monoclinic hafnium oxide, Na incorporated on the Hf sublattice, net spin 1 μB at charge -2 and 0 μB at charge -3
functional: r²SCAN + one-dimensional multiphonon theory with HSE06 coupling
remark: one charge is never the lowest (negative U); the host also self-traps holes; from an extrapolated curve; other routes probably dominate; such values missed their lab check badly, and real capture can be far faster
σ_p(T = 300 K) for direct multiphonon capture of a hole at a defect of charge -3: 1.6e-15 cm²

beta-silicon nitride, Mn incorporated on the Si sublattice, net spin 3 μB at charge 0 and 4 μB at charge -1
functional: HISS + one-dimensional multiphonon theory with HSE06 coupling
remark: other routes probably dominate; such values missed their lab check badly, and real capture can be far faster
σ_p(T = 300 K) for direct multiphonon capture of a hole at a defect of charge -1: 6.2e-15 cm²

gallium nitride, Be incorporated on the Ga sublattice, net spin 1 μB at charge 0 and 0 μB at charge -1
functional: r²SCAN + one-dimensional multiphonon theory with HSE06 coupling
remark: one charge would lose its carrier to a band; this level is far from its measurements; from an extrapolated curve; other routes probably dominate; such values missed their lab check badly, and real capture can be far faster
σ_p(T = 300 K) for direct multiphonon capture of a hole at a defect of charge -1: 2e-19 cm²